Compound  Symmetry  System  Method  Remark  Surface energy per unit area [J m-2]
S3Ta2  P21/m  (110) surface, 11.4 Å thick film  PET-OMAD-S (machine-learned potential)  -  1.64
CuNi4Se8  F-43m  (001) surface, 9.9 Å thick film  LDA  doubtful: it includes the strain energy of another functional's geometry  0.55
Fe6Ga  R-3m  (10-11) surface, 10.2 Å thick film  HSE06  doubtful: it includes the strain energy of another functional's geometry  2.08
PSe3Sr  P21/c  (100) surface, 11.5 Å thick film  vdW-DF3-opt1  doubtful: it includes the strain energy of another functional's geometry  0.35